Simulation summary

crystal, system, theory, remark, result
"hydroxylated monoclinic HfO2(-111) surface (2.3 terminal OH/nm², 2.3 bridging OH/nm²)", "V atom (in Cl2OV; bonded to O and 2 Cl, and to 2 O of the surface) of the adsorbed product of the step O-H* + VOCl3 → O-VOCl2* + HCl, surface concentration Γ = 0.76 nm⁻²", r2SCAN on r2SCAN+rVV10 geometries, the product may have lower forms, ground-state q_Bader(V) 2.13 e
an extra V atom in amorphous W2C, "relaxed from the largest voids, mean over sites", r²SCAN, a learned potential made the glass, Bader partial charge of vanadium at the transition state of the lowest-activation-energy hop 1.05 e; Bader atomic volume of V at the saddle point of the lowest-barrier jump 9.4 Å3; V magnetic moment at the saddle point of the easiest hop 0 μ_B; V nearest-neighbor distance in the transition state of the easiest hop 2.00 Å